DFT results

## wurtzite BeO, Re atom occupying a Be lattice site
DD-RSH-CAM results
shortest Re–O separation, defect charge +5: 1.71 Å
Re displacement from the ideal lattice site, charge state +5: 0.33 Å
shortest Re–O separation, defect charge +4: 1.69 Å
Re displacement from the ideal lattice site, charge state +4: 0.33 Å
shortest Re–O separation, defect charge +3: 1.81 Å
Re displacement from the ideal lattice site, charge state +3: 0.27 Å

## B-Nb2O5 (C2/c), Re atom occupying a Nb lattice site
r²SCAN results
remark: this charge state isn't settled
shortest Re–O separation, defect charge -3: 1.96 Å
Re displacement from the ideal lattice site, charge state -3: 0.36 Å

## yttrium aluminum garnet (Y3Al5O12), Re atom occupying an Y lattice site
DD-RSH-CAM results
shortest Re–O separation, defect charge -2: 2.06 Å
Re displacement from the ideal lattice site, charge state -2: 1.04 Å

## ordered Hf0.5Zr0.5O2 (Cmmm), Re atom occupying a Zr lattice site
DD-RSH-CAM results
shortest Re–O separation, defect charge +3: 1.85 Å
Re displacement from the ideal lattice site, charge state +3: 0.00 Å
shortest Re–O separation, defect charge +2: 1.86 Å
Re displacement from the ideal lattice site, charge state +2: 0.00 Å
shortest Re–O separation, defect charge +1: 1.94 Å
Re displacement from the ideal lattice site, charge state +1: 0.00 Å